Calculated properties

Crystal  Symmetry  Case  Theory  Remark  Result
amorphous In-Ga-Zn oxide (In:Ga:Zn = 3:2:1)  -  In atom (bonded to 6 O; to 5 O without the defect; 3.72 Å from the defect) at an O vacancy holding one H (charge -1; as H on metal; the missing O was bonded to 1 In, 2 Ga and 1 Zn; nearest metals Ga at 1.8 Å, In at 1.9 Å, Ga at 2.3 Å, Zn at 2.3 Å and Ga at 3.5 Å)  LAK on r2SCAN geometries  such values missed their lab check, which had only other elements; a learned potential made the glass; metals trap two of the electrons, and in HSE06 such forms are almost never as stable as charge +1  quadrupole coupling C_Q of ¹¹⁵In 312 MHz
one additional O atom incorporated in an amorphous Ta39Al14N47 matrix  -  mean across supercells, quantum tunneling not included  r2SCAN + harmonic transition-state theory  not checked against measurements; a most stable site has a host atom moved to another place, and a lower one may have been missed; a lower path may have been missed; an unconverged hop may be higher; the glass itself settled at a site, which makes this unsure; for H in metallic glasses such barriers are mostly above the measured ones; a learned potential made the glass; may be off by several orders of magnitude  log10 of the diffusivity in m²/s (25 °C) -51.3; log10 of the diffusivity in m²/s (100 °C) -42.3; log10 of the diffusivity in m²/s (400 °C) -26.3
OsAl  Pm-3m  dissolved Cd, rich limits set by the pure elements or spontaneous vacancies, ignoring other compounds  RPBE on r2SCAN geometries  the same calculation in r2SCAN missed its lab check; this route is in doubt  equilibrium activation energy of diffusion by Os vacancies, from its most stable site (Os-rich) 3.86 eV; equilibrium activation energy of diffusion by Al vacancies, from its most stable site (Os-rich) 6.54 eV; equilibrium activation energy of diffusion by Os vacancies, from its most stable site (Al-rich) 3.14 eV; equilibrium activation energy of diffusion by Al vacancies, from its most stable site (Al-rich) 8.72 eV
the reaction Ru(cymene)(tmm)* → Ru(tmm)* + cymene* on Ru(0001) precovered with 7.5 O per nm²  -  1.59 nm² cell, cymene: p-cymene, tmm: trimethylenemethane  harmonic transition-state theory on rev-vdW-DF2  this method missed its lab check on clean surfaces' barriers; the path may rise further; any barrier to entering the layer is left out; only an estimate, as no saddle converged; may be too fast, as any rise to the separated fragments isn't counted  log10 of the reaction probability per collision from the gas (300 °C, if the layer doesn't block it) -6.3
amorphous In-Ga-Zn-O (In:Ga:Zn = 1:3:6)  -  O atom (bonded to 1 In, 1 Ga and 2 Zn at 1.86 to 2.21 Å), defect-free, melt-quenched sample 6  LAK on r2SCAN geometries  such values missed their lab check; a learned potential made the glass  quadrupole coupling C_Q of ¹⁷O 1.44 MHz
amorphous SiO2 slab bearing 4.1 OH per square nanometer of surface  -  band of the Si-O stretch of O bonded to Hf and Si (mixed with the motion of the slab's own bonds; one mode per cell) at the reacting site after the step O-H* + HfCl4 → O-HfCl3* + HCl, simulation cell of 1.5 nm²  DFT-PBEsol  not checked against measurements; one small patch, and a learned potential made the glass; the product may have lower forms; rough, from few k-points  infrared intensity (per cell, summed over both in-plane directions) 390 km/mol
SiHI2/PtSi(011) (b < a < c setting, Si-terminated) with 10.1 F/nm² preadsorbed  -  A = 1.58 nm²  rev-vdW-DF2  the surface itself rearranges; the layer rearranges into a lower form than its reference; an adsorbed state may be short-lived; the layer has a lower arrangement that the search missed; may include a further rebuilding of the surface  net Bader charge on the adsorbate 0.30 e; work function change on adsorption -0.33 eV; highest harmonic wavenumber of the adsorbate 2165 cm-1
H transfer from adsorbed Si3H8 to the Ni/Si-terminated NiSi(010) surface (unit cell with b < a < c) to give SiH3SiHSiH3* and H*  -  -  harmonic transition-state theory on RPBE//rev-vdW-DF2  the surface itself rearranges; an adsorbate has partly split; further bonds break past the saddle  log10 of the backward rate constant in s⁻¹ (300 °C, per site at unit coverages) 5.4
intermediate in the aqueous cleavage of the Si-O bond of Si(OH)3-OAs(OH)2 (a cluster model of arsenic-doped oxide) by water (helped by NH3)  -  3 further explicit waters, etchant at 1 mol/L, associative path; at this point: adduct  ωB97M-V/SMD//B3LYP-D4  -  Si-O Wiberg bond order (bond to the leaving group) 0.53; intrinsic atomic orbital charge on the central Si 1.84 e; intrinsic atomic orbital charge on the leaving O -0.96 e
clean β-Ga2O3(010) slab  -  ordered monolayer of the sulfonic acid C6H6O3S (R-SO3H → RSO3* + H*, R = phenyl, H* on a surface anion), molecules packed at 2.91 per nm², 2 to a cell  BEEF-vdW on rev-vdW-DF2 geometries  not checked against measurements; the uncoated surface has a lower, rebuilt form  reaction energy per molecule (from the uncoated surface and the gas, negative if favourable) -2.68 eV
e + FeCl(CO)3 → Cl + Fe(CO)3+ + 2e (dissociative ionization, gas phase)  -  -  CCSD(T)//ωB97X-D3(BJ)  not checked against measurements; some of this molecule's thresholds have a large triples correction; a ground state's spin is unsure  thermochemical threshold energy at 0 K 10.76 eV
a-SiOCN (11 at.% H, Si40O40N18C10H14 supercell)  -  reaction Si-N + H2S → Si-SH + H-N of one molecule with one Si-N bond, minimum over the sampled bonds of this type  r2SCAN on r2SCAN+rVV10 geometries  the same calculation in r2SCAN+rVV10 missed its lab check on reaction energies; the glass is a bond-switching model  reaction energy (from the free gas and the empty glass, negative if favourable) -0.40 eV